formula, symmetry, theory, harmonic average of the effective mass of holes over crystal directions [mₑ]
Sb2WO6, Aea2, PBEsol, 1.883